DFT results

WO3 (R3c) by r2SCAN+U → ε(0) 40; vs expt.: WO3 (P21/c): static permittivity 300
HgGaAlSe4 (I-4) by r2SCAN+rVV10 → ε(0) 12
Cs2PoSeS (Imm2) by DFT-r2SCAN → ε(0) 35
LuSeF (Pmmn) by r2SCAN+D4 → ε(0) 10